DFT results

h-BN (P6_3/mmc), substitutional C on the N site (C_N), at the measured lattice, charge 0, spin 1/2, about D3h symmetry, nucleus: B with 3 N at 1.44 to 1.46 Å, 2.9 Å from the atom with the most spin, mean of 3 alike by DD-PBE0 on HSE06 geometries => isotropic ¹¹B hyperfine coupling a -1.28 MHz, axial ¹¹B hyperfine coupling b (A∥ = a + 2b) -0.52 MHz, quadrupole coupling eQVzz/h of ¹¹B 3.78 MHz, net spin on the atom (in its Voronoi cell) 0.009 electrons